Computed values

Within r²SCAN, ScMgB4 (space group Immm) is found to have a colour CIELAB (L*) of 71, a colour CIELAB (a*) of 4, a colour CIELAB (b*) of 1 and a colour CIELAB (C*) of 4.
Within r²SCAN, rhombohedral Au6GaSn (space group R-3, no. 148) is found to have a colour CIELAB (L*) of 87, a colour CIELAB (a*) of -1, a colour CIELAB (b*) of 1 and a colour CIELAB (C*) of 2.
LaAg2Sn2 (space group P21/m) was studied in r²SCAN, where its colour CIELAB (L*) equals 78, its colour CIELAB (a*) equals 0.00, its colour CIELAB (b*) equals 1 and its colour CIELAB (C*) equals 1.
Within r²SCAN, tetragonal Ti2RuIr (space group P4/mmm, no. 123) is found to have a colour CIELAB (L*) of 79, a colour CIELAB (a*) of 1, a colour CIELAB (b*) of -3 and a colour CIELAB (C*) of 3.
Within r²SCAN, tetragonal RhCuGa4 (space group I41/amd, no. 141) is found to have a colour CIELAB (L*) of 81, a colour CIELAB (a*) of 7, a colour CIELAB (b*) of 3 and a colour CIELAB (C*) of 7.
Within r²SCAN, Ca2NpIr3 (space group R-3m) is found to have a colour CIELAB (L*) of 77, a colour CIELAB (a*) of -2, a colour CIELAB (b*) of 0.00 and a colour CIELAB (C*) of 2.
Within r²SCAN, tetragonal protactinium diphosphide (space group P4/nmm, no. 129) is found to have a colour CIELAB (L*) of 78, a colour CIELAB (a*) of -1, a colour CIELAB (b*) of -2 and a colour CIELAB (C*) of 2.
Within r²SCAN, K2PtNpO6 (space group I4/mmm) is found to have a colour CIELAB (L*) of 60, a colour CIELAB (a*) of -4, a colour CIELAB (b*) of 12 and a colour CIELAB (C*) of 13.
Within r²SCAN, orthorhombic La3Zn8In3 (space group Immm, no. 71) is found to have a colour CIELAB (L*) of 83, a colour CIELAB (a*) of -1, a colour CIELAB (b*) of 3 and a colour CIELAB (C*) of 3.
tetragonal SrAu2Si2 (space group I4/mmm, no. 139) was studied in r²SCAN, where its colour CIELAB (L*) equals 72, its colour CIELAB (a*) equals 3, its colour CIELAB (b*) equals -5 and its colour CIELAB (C*) equals 6.
Within r²SCAN+rVV10, rock-salt cerium monotelluride is found to have a colour CIELAB (L*) of 56, a colour CIELAB (a*) of 27, a colour CIELAB (b*) of 24 and a colour CIELAB (C*) of 36.
tetragonal LuNi2Ge2 (space group I4/mmm, no. 139) was studied in r²SCAN, where its colour CIELAB (L*) equals 69, its colour CIELAB (a*) equals 4, its colour CIELAB (b*) equals -1 and its colour CIELAB (C*) equals 4.
monoclinic NbV2W3 (space group C2/m, no. 12) was studied in r²SCAN, where its colour CIELAB (L*) equals 80, its colour CIELAB (a*) equals 1, its colour CIELAB (b*) equals 1 and its colour CIELAB (C*) equals 2.
CuAu2Sn4 (space group C2/m) was studied in r²SCAN, where its colour CIELAB (L*) equals 90, its colour CIELAB (a*) equals 0.00, its colour CIELAB (b*) equals 3 and its colour CIELAB (C*) equals 3.
tetragonal Sr2LaGaO (space group P4/mmm, no. 123) was studied in r²SCAN+rVV10, where its colour CIELAB (L*) equals 74, its colour CIELAB (a*) equals 1, its colour CIELAB (b*) equals 4 and its colour CIELAB (C*) equals 4.
Within r²SCAN, Ti3Ni2Si3 (space group Cmcm) is found to have a colour CIELAB (L*) of 76, a colour CIELAB (a*) of -1, a colour CIELAB (b*) of 3 and a colour CIELAB (C*) of 3.